First-principles data

At the hybrid DFT (HSE06) level, CaNb₂IrPt (#42) (remark: doubtful: the cell and its end members may not have kept one structure) shows a mixing energy relative to CaNb₂Ir₂ and CaNb₂Pt₂ in the I4/mmm structure of -13.81 meV per atom.